DFT results

orthorhombic Ru4Hf3Ge4 [Immm] | PET-OMat-S (machine-learned potential) | volume: 16.6 Å³ per atom